## SrRh$_3$Ga$_2$ [P6/mmm]
AM05 results
cell volume per atom: 17 Å³ per atom

## KNa2Sb [R3m]
r2SCAN50 results
calculated smallest direct gap: 2.413 eV
experiment: KNa2Sb (cubic, AlCu2Mn type, Fm-3m): band gap 1.0 eV (p-type)

## MgHgZn2S4 [I-42m]
PBEsol results
directionally averaged hole effective mass (harmonic mean): 0.390 m_0
polycrystalline shear modulus in the Voigt-Reuss-Hill approximation: 23.87 GPa
Young's modulus E in the Hill approximation: 64.09 GPa
elastic constant C$_{11}$: 84.12 GPa
elastic constant C$_{12}$: 57.47 GPa

## La$_4$Ti$_3$O$_{12}$ [R$\bar{3}$]
r2SCAN results
lowest optical-branch frequency at the BZ center (negative for an imaginary mode): 86.23 cm-1
average electronic part of the relative permittivity: 5.498
polarization-averaged long-wavelength refractive index: 2.345
birefringence (n$_e$ − n$_o$): -0.151

## RuRh$_7$ [Fm$\bar{3}$m]
PBEsol results
polycrystalline shear modulus in the Voigt-Reuss-Hill approximation: 179.0 GPa
Young's modulus E in the Hill approximation: 448.5 GPa
elastic constant C$_{11}$: 483.1 GPa
elastic constant C$_{12}$: 212.7 GPa
elastic constant C$_{44}$: 215.9 GPa
Poisson's ratio (Voigt–Reuss–Hill average): 0.253

## Cd$_2$AsI [I$\bar{4}$2d], on the lattice of Cd2AsBr
rev-vdW-DF2 results
calculated E$_{gap}$: 0.6 eV

## TiNiCuAl [F$\bar{4}$3m], +1% biaxial strain in the (001) plane
MACE-MPA-0 (machine-learned potential) results
cell volume per atom: 13 Å³ per atom

## YKPo2 [No. 194]
PET-MAD-S 1.6 (machine-learned potential) results
remark: without LO-TO splitting
highest optical phonon frequency at Γ: 173 cm-1